DFT results

compound & case & functional & remark & common logarithm of the reaction probability per surface collision from the gas phase at 300 °C, layer blocking not included \\
\hline
AlCl3* dissociation to AlCl2* + Cl* on the Al/Co termination of CoAl(110), Cl-precovered at 6.6 nm⁻² & 0.91 nm² cell & harmonic transition-state theory on optB88-vdW//rev-vdW-DF2 & the same calculation in rev-vdW-DF2 missed its lab check on clean surfaces' barriers; the saddle has no imaginary mode on a rigid slab; the layer rearranges into a higher form than its reference, and a lower one may exist; any barrier to entering the layer is left out; may be too fast, as any rise to the separated fragments isn't counted & -2.7 \\